DFT results

DFT-r2SCAN run on Mo8V3Ta (Cmmm) finished: mean Bader effective charge Q_B of Ta = 0.60 e, mean Bader effective charge Q_B of V = 0.55 e, mean Bader effective charge Q_B of Mo = -0.28 e
r2SCAN+rVV10 run on BaYAuTe2Se (Cmcm) finished: mean Bader effective charge Q_B of Ba = 1.41 e, mean Bader effective charge Q_B of Y = 1.90 e, mean Bader effective charge Q_B of Au = -0.32 e, mean Bader effective charge Q_B of Te = -1.00 e, mean Bader effective charge Q_B of Se = -1.00 e
DFT-r2SCAN run on Sc6Si2TeSe3 (C2/m) finished: mean Bader effective charge Q_B of Sc = 1.60 e, mean Bader effective charge Q_B of Si = -1.97 e, mean Bader effective charge Q_B of Te = -1.33 e, mean Bader effective charge Q_B of Se = -1.45 e
DFT-r2SCAN run on EuRhAl4Si2 (P4/mmm) finished: mean Bader effective charge Q_B of Eu = 1.29 e, mean Bader effective charge Q_B of Rh = -4.34 e, mean Bader effective charge Q_B of Al = 1.75 e, mean Bader effective charge Q_B of Si = -1.98 e
DFT-r2SCAN run on Al8Y (I4/mmm) finished: mean Bader effective charge Q_B of Y = 1.29 e, mean Bader effective charge Q_B of Al = -0.16 e
DFT-r2SCAN run on Cs4H4Te2O10·10H2O (P-1) finished: mean Bader effective charge Q_B of Cs = 0.90 e, mean Bader effective charge Q_B of H = 0.62 e, mean Bader effective charge Q_B of Te = 3.39 e, mean Bader effective charge Q_B of O = -1.26 e
DFT-r2SCAN run on Al3Ga2Ba3 (Cmcm) finished: mean Bader effective charge Q_B of Ba = 1.10 e, mean Bader effective charge Q_B of Ga = -1.69 e, mean Bader effective charge Q_B of Al = 0.02 e
DFT-r2SCAN run on PtLa3Si3 (C2/m) finished: mean Bader effective charge Q_B of La = 1.38 e, mean Bader effective charge Q_B of Pt = -1.58 e, mean Bader effective charge Q_B of Si = -0.85 e
DFT-r2SCAN run on Os2B3 (P63/mmc) finished: mean Bader effective charge Q_B of Os = 0.05 e, mean Bader effective charge Q_B of B = -0.03 e
r2SCAN+rVV10 run on GaCd2CuSe4 (I-42m) finished: mean Bader effective charge Q_B of Cu = 0.43 e, mean Bader effective charge Q_B of Cd = 0.79 e, mean Bader effective charge Q_B of Ga = 1.08 e, mean Bader effective charge Q_B of Se = -0.77 e
r2SCAN+rVV10 run on Au4Bi3Sb (Pm-3m) finished: mean Bader effective charge Q_B of Au = -0.60 e, mean Bader effective charge Q_B of Bi = 0.63 e, mean Bader effective charge Q_B of Sb = 0.49 e
DFT-r2SCAN run on Pd2RhY4 (R-3m) finished: mean Bader effective charge Q_B of Y = 1.55 e, mean Bader effective charge Q_B of Rh = -1.89 e, mean Bader effective charge Q_B of Pd = -2.16 e
r2SCAN+U run on Ag2CoGaF7 (Imma) finished: mean Bader effective charge Q_B of Ag = 0.81 e, mean Bader effective charge Q_B of Co = 1.57 e, mean Bader effective charge Q_B of Ga = 2.20 e, mean Bader effective charge Q_B of F = -0.77 e
DFT-r2SCAN run on Al5Pt3Ca2 (Cmc21) finished: mean Bader effective charge Q_B of Ca = 1.35 e, mean Bader effective charge Q_B of Pt = -3.40 e, mean Bader effective charge Q_B of Al = 1.50 e
DFT-r2SCAN run on InRhCoHf (F-43m) finished: mean Bader effective charge Q_B of Hf = 1.60 e, mean Bader effective charge Q_B of Co = -0.46 e, mean Bader effective charge Q_B of Rh = -1.37 e, mean Bader effective charge Q_B of In = 0.22 e
DFT-r2SCAN run on Al2Ga9Zn (P4/mmm) finished: mean Bader effective charge Q_B of Zn = -0.11 e, mean Bader effective charge Q_B of Ga = -0.12 e, mean Bader effective charge Q_B of Al = 0.61 e
DFT-r2SCAN run on SnTiMg2 (P4/mmm) finished: mean Bader effective charge Q_B of Mg = 1.35 e, mean Bader effective charge Q_B of Ti = -0.08 e, mean Bader effective charge Q_B of Sn = -2.61 e
DFT-r2SCAN run on Ga3ZnAu4Y2 (P-4m2) finished: mean Bader effective charge Q_B of Y = 1.82 e, mean Bader effective charge Q_B of Au = -1.21 e, mean Bader effective charge Q_B of Zn = 0.27 e, mean Bader effective charge Q_B of Ga = 0.31 e
DFT-r2SCAN run on In3Pd2Sr (Cmcm) finished: mean Bader effective charge Q_B of Sr = 1.36 e, mean Bader effective charge Q_B of Pd = -0.80 e, mean Bader effective charge Q_B of In = 0.08 e
DFT-r2SCAN run on ZnNiSb (F-43m) finished: mean Bader effective charge Q_B of Ni = -0.41 e, mean Bader effective charge Q_B of Zn = 0.41 e, mean Bader effective charge Q_B of Sb = 0.01 e
DFT-r2SCAN run on Al3InLa (Imma) finished: mean Bader effective charge Q_B of La = 1.21 e, mean Bader effective charge Q_B of In = -0.55 e, mean Bader effective charge Q_B of Al = -0.22 e
r2SCAN+rVV10 run on InNa5Se4 (P21/m) finished: mean Bader effective charge Q_B of Na = 0.84 e, mean Bader effective charge Q_B of In = 1.09 e, mean Bader effective charge Q_B of Se = -1.32 e
DFT-r2SCAN run on PdPtAg2 (P63/mmc) finished: mean Bader effective charge Q_B of Pd = -0.12 e, mean Bader effective charge Q_B of Pt = -0.23 e, mean Bader effective charge Q_B of Ag = 0.18 e
r2SCAN+rVV10 run on IrLa4Te3 (P2/c) finished: mean Bader effective charge Q_B of La = 1.53 e, mean Bader effective charge Q_B of Ir = -2.20 e, mean Bader effective charge Q_B of Te = -1.31 e